[HSE06 with spin–orbit coupling] GaAsP (62.5% P)/GaP heterojunction, coherently strained to (001)-oriented Al0.1875Ga0.8125P: conduction band lineup (GaP measured from GaAs0.375P0.625) = -0.00274 eV, valence band lineup (GaAs0.375P0.625 measured from GaP) = 0.308 eV, computed band gap of GaAs0.375P0.625 = 1.90 eV, computed band gap of GaP = 2.21 eV
[r2SCAN+rVV10] rhombohedral KLaS2(10-14)/cubic InP(110): separation work = 0.602 J m⁻², closest atomic contact across the interface = 2.63 Å, interfacial dipole energy = -1.49 eV
[r2SCAN+rVV10] trigonal La2O3(0001)/trigonal Sm2O2S(0001): separation work = 2.18 J m⁻², closest atomic contact across the interface = 2.35 Å, interfacial dipole energy = -0.488 eV
[r2SCAN+rVV10] face-centered cubic Au(111)/tetragonal ZnP2(001): closest atomic contact across the interface = 2.39 Å, interfacial dipole energy = 0.766 eV
[r2SCAN+rVV10] R-3m KTbS2(10-14) on P63/mmc MoSe2(0001): separation work = 0.337 J m⁻², closest atomic contact across the interface = 3.44 Å, interfacial dipole energy = -0.229 eV
[r2SCAN+rVV10] I4/mmm Nd2O2Te(103) on P-4m2 CdZnTe2(100) [zincblende (110)], fit 2: separation work = 0.447 J m⁻², closest atomic contact across the interface = 2.31 Å, interfacial dipole energy = -0.924 eV
[r2SCAN+rVV10 with HSE06 band edges] tetragonal PbTiO3(100) on an orthorhombic AgCuS(110) substrate, fit 2: valence band lineup (PbTiO3 measured from AgCuS) = -1.88 eV, conduction band lineup (PbTiO3 measured from AgCuS) = -0.150 eV
[HSE06 with r2SCAN's spin-orbit shift] 2D heterostructure SnSb2Te4/HfS2 (remark: unreliable, as it has next to no gap): computed band gap of HfS2 = 2.01 eV, computed band gap of SnSb2Te4 = 0.585 eV